Relaxed structures from a DFT study of these cases:
- (cyclopentadienyl)tris(dimethylamido)zirconium adsorbed on a full inhibitor layer of (dimethylamino)trimethylsilane (bound by SiMe3(NMe2) → SiC5H14N* + ½ H2; 2.0 per nm²) on bare W(110)
- the reaction ZrCp(NMe2)3 → C11H22N3Zr* + H* (by C-H scission; ZrCp(NMe2)3 = (cyclopentadienyl)tris(dimethylamido)zirconium) at a full inhibitor layer of (dimethylamino)trimethylsilane (bound by SiMe3(NMe2) → SiC5H14N* + ½ H2; 2.0 per nm²) on bare W(110)
- the reaction ZrCp(NMe2)3 → Zr(C5H5)(NMe2)2* + NMe2* (ZrCp(NMe2)3 = (cyclopentadienyl)tris(dimethylamido)zirconium) at a full inhibitor layer of (dimethylamino)trimethylsilane (bound by SiMe3(NMe2) → SiC5H14N* + ½ H2; 2.0 per nm²) on bare W(110)
- the reaction [C5H14NSi]* + ZrCp(NMe2)3 → NMe2* + [C5H14NSi]Zr(C5H5)(NMe2)2* (ZrCp(NMe2)3 = (cyclopentadienyl)tris(dimethylamido)zirconium) at a full inhibitor layer of (dimethylamino)trimethylsilane (bound by SiMe3(NMe2) → SiC5H14N* + ½ H2; 2.0 per nm²) on bare W(110)
- (cyclopentadienyl)tris(dimethylamido)zirconium adsorbed on a full inhibitor layer of (dimethylamino)trimethylsilane (bound by SiMe3(NMe2) → SiC5H14N* + ½ H2; 2.0 per nm²), less one molecule per cell, on bare W(110)
- the reaction ZrCp(NMe2)3 → C11H22N3Zr* + H* (by C-H scission; ZrCp(NMe2)3 = (cyclopentadienyl)tris(dimethylamido)zirconium) at a full inhibitor layer of (dimethylamino)trimethylsilane (bound by SiMe3(NMe2) → SiC5H14N* + ½ H2; 2.0 per nm²), less one molecule per cell, on bare W(110)

They can include metastable forms and reference structures, such as a clean host or a free molecule. Learned potentials proposed many of the starting structures, and made any amorphous part.

A slab (C26H65N6Si3W84Zr, net moment 1 μB), relaxed in r2SCAN+rVV10 with the first 42 atoms held:
185
Lattice="12.9382 0 0 -5.9863 11.47 0 0 0 30" pbc="T T F"
W 3.862 0.273 6
W 11.586 0.819 6
W 6.373 1.365 6
W 1.159 1.912 6
W 8.883 2.458 6
W 3.669 3.004 6
W -1.545 3.55 6
W 6.179 4.096 6
W 0.965 4.643 6
W 8.69 5.189 6
W 3.476 5.735 6
W -1.738 6.281 6
W 5.986 6.827 6
W 0.772 7.374 6
W 8.497 7.92 6
W 3.283 8.466 6
W -1.931 9.012 6
W 5.793 9.558 6
W 0.579 10.104 6
W -4.635 10.651 6
W 3.09 11.197 6
W 0 0 8.235
W 7.724 0.546 8.235
W 2.51 1.092 8.235
W 10.235 1.639 8.235
W 5.021 2.185 8.235
W -0.193 2.731 8.235
W 7.531 3.277 8.235
W 2.317 3.823 8.235
W 10.042 4.37 8.235
W 4.828 4.916 8.235
W -0.386 5.462 8.235
W 7.338 6.008 8.235
W 2.124 6.554 8.235
W -3.09 7.101 8.235
W 4.635 7.647 8.235
W -0.579 8.193 8.235
W 7.145 8.739 8.235
W 1.931 9.285 8.235
W -3.283 9.832 8.235
W 4.441 10.378 8.235
W -0.772 10.924 8.235
W 5.807 9.548 10.447
W 3.868 0.269 10.478
W 11.585 0.822 10.466
W 6.367 1.378 10.467
W 1.17 1.916 10.475
W 8.881 2.458 10.484
W 3.67 2.985 10.466
W -1.541 3.553 10.464
W 6.183 4.116 10.472
W 0.955 4.64 10.472
W 8.682 5.183 10.486
W 3.474 5.728 10.461
W -1.746 6.265 10.481
W 5.983 6.832 10.47
W 0.773 7.384 10.484
W 8.492 7.906 10.478
W 3.282 8.472 10.476
W -1.929 9.016 10.471
W 0.584 10.111 10.488
W -4.619 10.668 10.479
W 3.072 11.187 10.473
W 0.031 0.029 12.608
W 10.27 1.652 12.611
W 5.058 2.18 12.601
W 2.299 3.86 12.616
W 4.785 4.93 12.603
W 2.143 6.595 12.627
W -3.11 7.075 12.618
W 4.602 7.677 12.606
W -0.583 8.199 12.636
W 7.136 8.773 12.608
W -3.267 9.821 12.618
W 4.445 10.363 12.618
W -0.74 10.917 12.63
W 7.765 0.51 12.672
W -0.192 2.706 12.662
W 7.545 3.263 12.658
W 9.988 4.377 12.726
W -0.415 5.437 12.669
W 7.302 6.06 12.743
W 2.508 1.089 12.777
W 1.911 9.257 12.811
H 0.43 6.749 13.738
C 9.413 0.289 14.307
C 0.718 3.686 14.451
H 1.782 4.139 14.549
H 4.224 10.917 14.505
C 8.917 3.758 14.632
H 7.865 3.304 14.693
H 9.975 1.141 14.772
H 0.157 4.513 14.941
N 7.223 6.112 15.147
N 2.46 1.371 15.175
H 4.548 1.686 15.168
H 9.489 2.994 15.175
H 5.119 5.921 15.177
H -2.642 7.144 15.17
N 1.999 9.326 15.219
H 6.303 8.006 15.316
H 8.074 8.051 15.315
H 12.318 0.316 15.355
H 3.603 3.16 15.37
H 5.99 4.395 15.397
H 2.869 7.415 15.423
H 4.033 8.742 15.422
H -0.123 9.408 15.396
H 5.878 0.194 15.549
H -4.324 10.897 15.494
H -2.563 11.001 15.55
C 3.658 2.108 15.649
H 0.589 7.811 15.644
Si 0.955 2.279 15.676
Si 8.698 5.231 15.736
C 5.993 5.455 15.654
C 7.206 7.496 15.674
Si 2.312 11.067 15.654
C 2.497 0.04 15.834
C 3.047 8.435 15.779
C 0.723 8.878 15.837
C -2.819 6.419 15.974
C -0.415 1.087 16.103
H 6.871 1.546 16.052
H -1.892 5.842 16.064
C 6.733 0.467 16.165
H 11.605 1.668 16.234
H 3.772 2.013 16.737
H 5.906 5.573 16.742
H 7.197 7.499 16.775
H 2.469 0.144 16.929
H -2.958 6.984 16.9
H 3.028 8.447 16.876
H 0.738 9.036 16.923
H -0.192 0.603 17.061
H 4.356 10.679 17.094
H 6.512 0.25 17.216
C 3.357 11.102 17.222
C 1.313 3.116 17.331
H 2.057 3.912 17.259
H 9.465 0.679 17.52
H 7.528 3.835 17.472
C 8.329 4.578 17.466
H 0.382 3.573 17.683
H -1.387 10.079 17.694
H 9.234 4.087 17.838
H -3.472 8.885 17.858
H 1.64 2.41 18.101
H 2.867 10.588 18.054
H 8.073 5.362 18.186
H -2.252 5.976 18.747
H 0.794 7.452 18.826
C -1.284 9.98 18.785
C -3.303 8.755 18.939
H 1.944 8.777 19.05
H -0.22 10.009 19.031
H -3.778 7.817 19.24
H -1.755 10.874 19.231
N -1.892 8.752 19.257
H -3.838 9.581 19.44
C 1.519 7.881 19.527
H 2.331 7.147 19.641
C -2.002 5.444 19.66
H 10.26 4.657 19.995
N -0.735 5.53 20.143
H 0.144 3.632 20.236
Zr -1.058 7.573 20.771
N 0.899 8.207 20.8
C -0.235 4.411 20.909
H 2.299 9.703 21.289
H -1.016 3.954 21.533
H 0.586 4.73 21.554
C 1.862 8.783 21.705
H 2.698 8.094 21.901
H 9.056 6.89 22.007
H -3.256 9.501 21.972
C -2.972 7.331 22.384
C -2.644 8.706 22.37
H 1.4 9.034 22.659
C -1.355 8.85 22.933
C -1.89 6.628 22.977
H -0.817 9.78 23.046
H -1.839 5.561 23.131
C -0.896 7.566 23.32
H 0.058 7.342 23.772

A slab (C15H42N3Si3W84), relaxed in r2SCAN+rVV10 with the first 42 atoms held:
147
Lattice="12.9382 0 0 -5.9863 11.47 0 0 0 25" pbc="T T F"
W 3.862 0.273 6
W 11.586 0.819 6
W 6.373 1.365 6
W 1.159 1.912 6
W 8.883 2.458 6
W 3.669 3.004 6
W -1.545 3.55 6
W 6.179 4.096 6
W 0.965 4.643 6
W 8.69 5.189 6
W 3.476 5.735 6
W -1.738 6.281 6
W 5.986 6.827 6
W 0.772 7.374 6
W 8.497 7.92 6
W 3.283 8.466 6
W -1.931 9.012 6
W 5.793 9.558 6
W 0.579 10.104 6
W -4.635 10.651 6
W 3.09 11.197 6
W 0 0 8.235
W 7.724 0.546 8.235
W 2.51 1.092 8.235
W 10.235 1.639 8.235
W 5.021 2.185 8.235
W -0.193 2.731 8.235
W 7.531 3.277 8.235
W 2.317 3.823 8.235
W 10.042 4.37 8.235
W 4.828 4.916 8.235
W -0.386 5.462 8.235
W 7.338 6.008 8.235
W 2.124 6.554 8.235
W -3.09 7.101 8.235
W 4.635 7.647 8.235
W -0.579 8.193 8.235
W 7.145 8.739 8.235
W 1.931 9.285 8.235
W -3.283 9.832 8.235
W 4.441 10.378 8.235
W -0.772 10.924 8.235
W 3.859 0.271 10.474
W 11.585 0.814 10.48
W 6.357 1.363 10.452
W 1.151 1.899 10.495
W 8.875 2.454 10.467
W 3.656 2.993 10.464
W -1.54 3.556 10.463
W 6.191 4.114 10.47
W 0.96 4.637 10.48
W 8.691 5.205 10.476
W 3.48 5.739 10.464
W -1.738 6.281 10.474
W 5.984 6.83 10.477
W 0.782 7.384 10.484
W 8.482 7.912 10.473
W 3.287 8.471 10.487
W -1.939 9.003 10.468
W 5.814 9.562 10.462
W 0.58 10.107 10.484
W -4.621 10.662 10.476
W 3.071 11.182 10.472
W 10.191 1.687 12.603
W 5.052 2.188 12.585
W 7.531 3.297 12.605
W 2.306 3.822 12.613
W 10.016 4.33 12.619
W 4.804 4.922 12.598
W 2.125 6.554 12.629
W 4.629 7.662 12.63
W -0.564 8.212 12.621
W 7.148 8.753 12.602
W -3.279 9.814 12.603
W 4.433 10.365 12.619
W -0.751 10.913 12.617
W 0.007 0.028 12.723
W 7.732 0.515 12.661
W -0.178 2.73 12.675
W -0.374 5.466 12.668
W -3.065 7.074 12.668
W 2.567 1.107 12.762
W 7.336 6.01 12.784
W 1.895 9.235 12.815
C 9.409 0.292 14.291
C -2.477 5.686 14.422
H 4.291 10.977 14.474
C -0.204 1.3 14.605
H -0.558 2.395 14.634
H 10.218 4.571 14.602
H 9.885 1.219 14.73
H -1.455 5.777 14.866
H 11.858 0.815 15.057
H 4.631 2.196 15.114
N 2.786 1.163 15.177
N 7.515 5.915 15.196
N 1.949 9.342 15.229
H -1.559 11.323 15.17
H 7.761 3.803 15.282
H 6.084 4.369 15.338
H 3.229 3.243 15.352
H 2.605 7.345 15.42
H 3.907 8.541 15.429
H -0.137 9.688 15.444
H -3.121 10.523 15.372
H 6.79 7.899 15.477
H 0.356 7.991 15.514
H -4.011 8.721 15.503
H 6.256 0.806 15.56
C 3.656 2.277 15.617
H 5.571 6.627 15.572
C -2.54 11.399 15.649
C 7.098 4.577 15.687
Si 9.236 6.279 15.71
Si 2.426 11.04 15.697
C 6.597 6.89 15.842
C 2.894 8.336 15.781
C 0.627 9.008 15.817
Si 1.113 1.29 15.891
C -3.535 8.057 16.224
H -2.47 8.31 16.248
C 7.005 0.613 16.323
H 1.121 3.751 16.265
H -5.323 10.381 16.458
H 7.433 1.579 16.612
H 3.834 2.23 16.702
H -2.398 11.414 16.74
H 7.123 4.532 16.783
C 1.007 2.867 16.899
H 6.701 6.864 16.937
H 2.874 8.34 16.878
H 0.665 9.053 16.916
H 4.532 10.387 16.915
C -5.21 11.309 17.023
H 9.608 4.198 17.08
H 6.538 0.176 17.21
H -3.958 8.228 17.218
C 3.61 10.92 17.156
H 0.004 2.906 17.337
C 9.596 5.275 17.263
H 9.868 0.469 17.448
H 12.764 0.035 17.528
H -2.345 5.559 17.613
H 1.728 2.927 17.717
H -4.454 11.151 17.794
H 3.159 10.442 18.03
H 8.896 5.477 18.078

A slab (C26H65N6Si3W84Zr), relaxed in r2SCAN+rVV10 with the first 42 atoms held:
185
Lattice="12.9382 0 0 -5.9863 11.47 0 0 0 30" pbc="T T F"
W 3.862 0.273 6
W 11.586 0.819 6
W 6.373 1.365 6
W 1.159 1.912 6
W 8.883 2.458 6
W 3.669 3.004 6
W -1.545 3.55 6
W 6.179 4.096 6
W 0.965 4.643 6
W 8.69 5.189 6
W 3.476 5.735 6
W -1.738 6.281 6
W 5.986 6.827 6
W 0.772 7.374 6
W 8.497 7.92 6
W 3.283 8.466 6
W -1.931 9.012 6
W 5.793 9.558 6
W 0.579 10.104 6
W -4.635 10.651 6
W 3.09 11.197 6
W 0 0 8.235
W 7.724 0.546 8.235
W 2.51 1.092 8.235
W 10.235 1.639 8.235
W 5.021 2.185 8.235
W -0.193 2.731 8.235
W 7.531 3.277 8.235
W 2.317 3.823 8.235
W 10.042 4.37 8.235
W 4.828 4.916 8.235
W -0.386 5.462 8.235
W 7.338 6.008 8.235
W 2.124 6.554 8.235
W -3.09 7.101 8.235
W 4.635 7.647 8.235
W -0.579 8.193 8.235
W 7.145 8.739 8.235
W 1.931 9.285 8.235
W -3.283 9.832 8.235
W 4.441 10.378 8.235
W -0.772 10.924 8.235
W 6.362 1.362 10.443
W -1.536 3.551 10.445
W 3.863 0.273 10.471
W 11.585 0.814 10.477
W 1.168 1.906 10.5
W 8.887 2.476 10.479
W 3.656 2.985 10.473
W 6.192 4.115 10.471
W 0.967 4.641 10.484
W 8.681 5.204 10.473
W 3.472 5.727 10.48
W -1.753 6.26 10.477
W 5.981 6.836 10.468
W 0.781 7.39 10.482
W 8.486 7.903 10.481
W 3.273 8.463 10.493
W -1.931 9.01 10.457
W 5.809 9.558 10.462
W 0.582 10.106 10.483
W -4.623 10.661 10.47
W 3.076 11.183 10.467
W 7.735 0.525 12.645
W 10.207 1.68 12.575
W 5.037 2.167 12.586
W -0.169 2.721 12.648
W 7.531 3.288 12.59
W 4.844 4.922 12.572
W -0.415 5.438 12.58
W -3.107 7.101 12.628
W 4.635 7.66 12.622
W -0.581 8.188 12.598
W 7.121 8.753 12.605
W -3.289 9.822 12.574
W 4.411 10.366 12.635
W -0.745 10.914 12.608
W 12.916 0.028 12.688
W 2.286 3.828 12.724
W 2.155 6.537 12.716
W 2.56 1.092 12.769
W 10.037 4.354 12.803
W 7.364 6.004 12.802
W 1.891 9.222 12.81
C 9.359 0.355 14.299
N 2.231 5.204 14.509
H 4.202 11.011 14.506
C -0.3 1.332 14.577
H 9.848 1.258 14.742
H 0.055 2.401 14.717
H 4.295 5.56 14.748
H 0.133 5.279 14.898
H -3.114 7.864 14.915
C 10.079 4.226 15.023
H 11.653 1.304 15.058
N 2.527 0.732 15.227
H 7.436 3.526 15.158
N 7.464 5.649 15.239
N 1.904 9.474 15.231
H -2.98 10.129 15.196
H 5.846 4.263 15.254
C 3.433 5.214 15.344
H 7.841 9.542 15.344
H -1.607 11.23 15.34
H 6.111 0.955 15.427
H 4.088 2.136 15.399
H 9.676 3.273 15.394
H -1.817 4.249 15.369
C 1.088 5.168 15.428
H 2.682 7.551 15.418
H -0.198 9.692 15.401
H 0.389 8.031 15.477
H 3.913 8.809 15.478
H 2.465 2.782 15.635
C 6.868 4.348 15.614
H 5.699 6.764 15.59
C -2.636 11.058 15.656
Si 2.289 11.189 15.679
Si 0.821 0.514 15.791
C 3.111 1.933 15.848
H 3.656 4.241 15.784
C -2.968 7.266 15.831
H 7.191 7.672 15.761
C 2.903 8.544 15.8
C 0.597 9.059 15.79
Si 9.179 5.576 15.867
H 1.028 4.221 15.986
C 6.726 6.71 15.952
H -1.888 7.15 15.959
H 6.339 10.024 16.106
C 7.422 10.182 16.123
C 6.804 0.721 16.233
H 3.349 5.927 16.189
H 1.16 5.985 16.163
H 7.196 1.665 16.624
H 6.883 4.208 16.705
H -3.35 7.879 16.656
H -2.656 10.94 16.752
H 3.231 1.813 16.934
H 2.851 8.529 16.904
H 0.613 9.099 16.889
H 6.716 6.52 17.036
H 4.365 10.739 17.026
H 6.281 0.221 17.054
H -5.13 9.874 17.1
C 3.376 11.159 17.22
H 0.596 2.429 17.417
C 0.595 1.339 17.472
H 9.504 0.722 17.555
C 9.077 5.195 17.723
H -0.387 1.037 17.852
H 8.749 4.176 17.939
H 4.872 4.609 17.866
H 2.307 3.843 17.996
H -0.805 6.662 17.987
H 2.931 10.601 18.049
H 10.097 5.285 18.112
H 1.338 1.032 18.214
H 5.08 7.513 18.163
H 8.457 5.887 18.3
H 5.359 9.239 18.291
H 0.163 5.237 18.391
C 4.239 4.663 18.74
C 2.891 4.227 18.819
C -0.182 6.201 18.768
C 5.195 8.338 18.896
H -0.159 8.86 18.883
N 0.931 7.055 19.109
Zr 2.962 6.759 19.24
H 6.114 8.134 19.468
H -0.836 6.02 19.636
C 0.461 8.331 19.623
N 4.018 8.439 19.735
H 1.3 8.989 19.873
C 4.628 5.104 20.03
C 2.436 4.438 20.131
H 4.232 10.474 20.238
H 5.598 5.497 20.3
H 1.438 4.241 20.495
H -0.151 8.201 20.527
C 4.115 9.49 20.715
C 3.498 5.011 20.888
H 3.216 9.514 21.333
H 4.979 9.346 21.381
H 3.475 5.247 21.941

A slab (C26H65N6Si3W84Zr), relaxed in r2SCAN+rVV10 with the first 42 atoms held:
185
Lattice="12.9382 0 0 -5.9863 11.47 0 0 0 30" pbc="T T F"
W 3.862 0.273 6
W 11.586 0.819 6
W 6.373 1.365 6
W 1.159 1.912 6
W 8.883 2.458 6
W 3.669 3.004 6
W -1.545 3.55 6
W 6.179 4.096 6
W 0.965 4.643 6
W 8.69 5.189 6
W 3.476 5.735 6
W -1.738 6.281 6
W 5.986 6.827 6
W 0.772 7.374 6
W 8.497 7.92 6
W 3.283 8.466 6
W -1.931 9.012 6
W 5.793 9.558 6
W 0.579 10.104 6
W -4.635 10.651 6
W 3.09 11.197 6
W 0 0 8.235
W 7.724 0.546 8.235
W 2.51 1.092 8.235
W 10.235 1.639 8.235
W 5.021 2.185 8.235
W -0.193 2.731 8.235
W 7.531 3.277 8.235
W 2.317 3.823 8.235
W 10.042 4.37 8.235
W 4.828 4.916 8.235
W -0.386 5.462 8.235
W 7.338 6.008 8.235
W 2.124 6.554 8.235
W -3.09 7.101 8.235
W 4.635 7.647 8.235
W -0.579 8.193 8.235
W 7.145 8.739 8.235
W 1.931 9.285 8.235
W -3.283 9.832 8.235
W 4.441 10.378 8.235
W -0.772 10.924 8.235
W -1.538 3.556 10.441
W 3.863 0.275 10.474
W 11.587 0.814 10.474
W 6.366 1.375 10.457
W 1.168 1.905 10.498
W 8.878 2.464 10.475
W 3.66 2.985 10.475
W 6.185 4.116 10.478
W 0.968 4.637 10.488
W 8.682 5.187 10.484
W 3.469 5.723 10.485
W -1.746 6.268 10.462
W 5.981 6.832 10.466
W 0.784 7.385 10.488
W 8.489 7.909 10.472
W 3.272 8.458 10.492
W -1.93 9.015 10.457
W 5.811 9.56 10.46
W 0.584 10.103 10.482
W -4.62 10.662 10.472
W 3.075 11.178 10.461
W 10.216 1.654 12.547
W 7.741 0.51 12.648
W 5.059 2.177 12.604
W 4.848 4.907 12.587
W -0.446 5.424 12.588
W -3.097 7.097 12.599
W 4.618 7.649 12.614
W -0.592 8.189 12.6
W 7.125 8.774 12.607
W -3.292 9.811 12.593
W 4.409 10.354 12.625
W -0.739 10.915 12.598
W -0.018 0.033 12.707
W -0.202 2.713 12.655
W 7.559 3.267 12.672
W 2.255 3.82 12.723
W 9.995 4.374 12.712
W 2.174 6.525 12.738
W 2.553 1.105 12.759
W 7.346 6.052 12.751
W 1.874 9.202 12.814
C 9.375 0.313 14.274
N 2.014 5.186 14.51
H 4.204 10.957 14.495
C -0.293 1.324 14.598
H 9.895 1.195 14.717
H -0.141 2.45 14.689
H 7.971 3.319 14.737
C 9.032 3.739 14.655
H -0.098 5.651 14.703
H 11.668 1.162 15.07
H 3.945 4.555 15.081
H -3.292 10.04 15.117
H -1.737 10.899 15.146
N 2.581 0.694 15.214
H 9.611 2.965 15.174
N 7.443 6.114 15.168
H -2.339 7.026 15.228
N 1.887 9.468 15.238
H 4.356 1.833 15.293
C 0.767 5.264 15.279
H 5.372 6.055 15.294
H 6.529 7.989 15.349
H 8.299 8.048 15.282
H 6.004 0.705 15.431
H 6.132 4.458 15.4
H 2.632 7.541 15.441
H -0.208 9.717 15.366
C 3.074 5.049 15.516
H 0.349 8.059 15.549
H 3.88 8.777 15.517
C -2.749 10.892 15.552
H 2.886 2.712 15.667
H 0.476 4.296 15.705
C 6.218 5.503 15.708
C 7.45 7.494 15.682
Si 2.287 11.183 15.658
C 3.394 1.769 15.81
Si 8.889 5.209 15.765
C 2.864 8.529 15.831
C 0.57 9.099 15.803
H 6.769 9.987 15.754
Si 0.892 0.73 15.869
H 3.391 6.005 15.954
H 0.877 5.985 16.105
C -2.615 6.372 16.062
C 6.788 0.701 16.183
H 7.107 1.739 16.32
H -1.735 5.764 16.295
H 2.725 4.438 16.359
C 7.267 10.557 16.539
H -2.69 10.742 16.643
H 6.191 5.568 16.804
H 7.477 7.511 16.783
H 3.578 1.594 16.881
H -2.833 6.989 16.942
H 2.799 8.524 16.931
H 0.567 9.208 16.898
H -4.889 9.942 16.985
H 4.333 10.712 17.048
H 6.4 0.335 17.14
H 1.198 2.862 17.222
C 3.358 11.175 17.207
H 6.537 10.775 17.325
C 0.85 1.843 17.388
H 9.512 0.743 17.513
C 8.522 4.603 17.521
H 7.741 3.84 17.572
H -0.194 1.904 17.713
H 5.202 8.817 17.835
H 5.143 3.834 17.893
H 9.438 4.159 17.923
H 5.169 7.074 17.913
H 2.869 10.664 18.042
H 1.419 1.411 18.217
H 8.245 5.42 18.195
H -0.347 5.029 18.431
H -0.03 7.459 18.364
C 5.23 7.985 18.55
H 2.79 2.976 18.833
C 4.727 4.067 18.862
H 6.221 7.974 19.031
N 1.309 6.065 19.226
C 0.652 7.365 19.222
H 1.383 8.178 19.156
C 0.318 5.016 19.309
Zr 3.367 6.131 19.251
C 3.503 3.572 19.38
H 0.785 4.034 19.356
N 4.136 8.011 19.497
H 6.31 5.317 19.829
C 5.356 4.814 19.9
H 4.181 10.085 19.885
H 0.058 7.517 20.135
H -0.32 5.141 20.197
C 4.196 9.121 20.412
C 3.349 4.048 20.695
C 4.492 4.825 21.024
H 5.116 9.098 21.017
H 3.344 9.09 21.094
H 2.498 3.875 21.337
H 4.686 5.303 21.972

A slab (C26H65N6Si3W84Zr, net moment 1 μB), relaxed in r2SCAN+rVV10 with the first 42 atoms held:
185
Lattice="12.9382 0 0 -5.9863 11.47 0 0 0 30" pbc="T T F"
W 3.862 0.273 6
W 11.586 0.819 6
W 6.373 1.365 6
W 1.159 1.912 6
W 8.883 2.458 6
W 3.669 3.004 6
W -1.545 3.55 6
W 6.179 4.096 6
W 0.965 4.643 6
W 8.69 5.189 6
W 3.476 5.735 6
W -1.738 6.281 6
W 5.986 6.827 6
W 0.772 7.374 6
W 8.497 7.92 6
W 3.283 8.466 6
W -1.931 9.012 6
W 5.793 9.558 6
W 0.579 10.104 6
W -4.635 10.651 6
W 3.09 11.197 6
W 0 0 8.235
W 7.724 0.546 8.235
W 2.51 1.092 8.235
W 10.235 1.639 8.235
W 5.021 2.185 8.235
W -0.193 2.731 8.235
W 7.531 3.277 8.235
W 2.317 3.823 8.235
W 10.042 4.37 8.235
W 4.828 4.916 8.235
W -0.386 5.462 8.235
W 7.338 6.008 8.235
W 2.124 6.554 8.235
W -3.09 7.101 8.235
W 4.635 7.647 8.235
W -0.579 8.193 8.235
W 7.145 8.739 8.235
W 1.931 9.285 8.235
W -3.283 9.832 8.235
W 4.441 10.378 8.235
W -0.772 10.924 8.235
W 6.361 1.362 10.443
W -1.536 3.55 10.445
W 3.863 0.273 10.469
W 11.585 0.814 10.476
W 1.167 1.906 10.498
W 8.887 2.477 10.478
W 3.656 2.985 10.473
W 6.192 4.116 10.471
W 0.967 4.641 10.483
W 8.681 5.203 10.474
W 3.471 5.728 10.48
W -1.753 6.26 10.478
W 5.981 6.836 10.468
W 0.781 7.391 10.482
W 8.485 7.902 10.481
W 3.273 8.464 10.493
W -1.931 9.01 10.457
W 5.809 9.558 10.461
W 0.582 10.105 10.483
W -4.623 10.661 10.47
W 3.076 11.184 10.469
W 7.735 0.526 12.646
W 10.209 1.681 12.575
W 5.039 2.167 12.585
W -0.168 2.721 12.648
W 7.531 3.286 12.591
W 4.844 4.921 12.572
W -0.415 5.438 12.581
W -3.106 7.1 12.631
W 4.635 7.66 12.621
W -0.579 8.189 12.599
W 7.121 8.753 12.605
W -3.289 9.822 12.574
W 4.412 10.366 12.633
W -0.744 10.912 12.607
W 12.919 0.028 12.688
W 2.283 3.826 12.722
W 2.156 6.538 12.714
W 2.562 1.092 12.768
W 10.037 4.353 12.803
W 7.364 6.004 12.801
W 1.893 9.22 12.814
C 9.361 0.358 14.296
N 2.242 5.195 14.502
H 4.203 11.015 14.504
C -0.289 1.329 14.578
H 9.852 1.264 14.734
H 0.063 2.4 14.718
H 4.314 5.529 14.727
H 0.147 5.293 14.901
H -3.056 7.865 14.888
C 10.084 4.236 15.023
H 11.667 1.298 15.064
N 2.545 0.737 15.212
H 7.451 3.532 15.153
N 7.467 5.656 15.232
N 1.928 9.477 15.232
H -2.968 10.132 15.187
H 5.857 4.26 15.251
C 3.447 5.216 15.335
H 7.858 9.544 15.343
H -1.588 11.23 15.305
H 6.116 0.951 15.425
H 4.108 2.141 15.379
H 9.682 3.284 15.396
H -1.812 4.26 15.369
C 1.103 5.168 15.428
H 2.748 7.571 15.405
H -0.176 9.67 15.423
H 0.432 8.016 15.492
H 3.95 8.853 15.481
H 2.485 2.787 15.619
C 6.879 4.351 15.609
H 5.694 6.76 15.588
C -2.615 11.063 15.636
Si 2.298 11.194 15.685
Si 0.842 0.517 15.79
C 3.132 1.939 15.831
H 3.659 4.253 15.8
C -2.958 7.277 15.817
H 7.181 7.679 15.753
C 2.946 8.564 15.8
C 0.63 9.045 15.804
Si 9.183 5.589 15.862
C 6.723 6.713 15.947
H 1.034 4.218 15.98
H -1.885 7.156 15.997
H 6.362 10.027 16.118
C 7.445 10.186 16.124
C 6.807 0.719 16.232
H 1.189 5.978 16.166
H 3.375 5.952 16.151
H 7.193 1.665 16.625
H -3.369 7.907 16.614
H 6.895 4.211 16.699
H -2.619 10.95 16.733
H 3.253 1.821 16.917
H 2.892 8.541 16.901
H 0.656 9.084 16.902
H 6.718 6.525 17.03
H 4.379 10.757 17.026
H 6.283 0.218 17.052
H -5.1 9.878 17.099
C 3.39 11.177 17.22
H 0.655 2.436 17.421
H 9.517 0.742 17.549
C 0.632 1.345 17.47
C 9.081 5.225 17.719
H -0.353 1.059 17.854
H 8.746 4.211 17.946
H 4.903 4.782 17.86
H 2.346 3.991 17.983
H -0.729 6.703 18.022
H 10.102 5.313 18.107
H 2.951 10.621 18.054
H 1.372 1.022 18.208
H 8.466 5.927 18.29
H 5.225 7.604 18.303
H 5.422 9.347 18.377
H 0.215 5.28 18.489
C 4.287 4.767 18.747
C 2.943 4.318 18.821
C -0.135 6.254 18.834
H -0.101 8.915 18.925
C 5.285 8.456 19.004
N 0.972 7.104 19.198
Zr 3.005 6.829 19.4
H 6.197 8.322 19.607
H -0.822 6.094 19.681
C 0.498 8.388 19.685
N 4.085 8.534 19.815
H 1.335 9.045 19.947
C 4.696 5.124 20.058
C 2.514 4.428 20.154
H 5.669 5.501 20.337
H 4.226 10.592 20.259
H 1.526 4.198 20.524
H -0.135 8.277 20.578
C 4.141 9.617 20.763
C 3.588 4.949 20.927
H 5.006 9.525 21.437
H 3.239 9.632 21.379
H 3.582 5.118 21.993
